Simulation summary

Na/Cl/Si(100)-(2×1) (single Na adatom, one Cl per dimer atom) by transition-state theory on PBEsol with r²SCAN+rVV10's prefactor (remark: the same calculation in r2SCAN+rVV10 missed its lab check on barriers) => hopping rate per path in the easiest direction at 25 °C 280 s⁻¹, hopping rate per path in the easiest direction at 100 °C 26000 s⁻¹, hopping rate per path in the easiest direction at 250 °C 4.5e+06 s⁻¹, hopping rate per path in the easiest direction at 400 °C 7.9e+07 s⁻¹
interstitial hydrogen in amorphous indium tin zinc oxide (In:Sn:Zn = 3:1:2), two H–In bonds (1.83 Å, 1.88 Å), first O neighbour of H at 2.45 Å, defect in the -1 charge state by r²SCAN (remark: a learned potential made the glass; this method's wavenumbers just missed their lab check) => maximum harmonic vibrational wavenumber of H 1543 cm-1, net Bader charge of H -0.40 e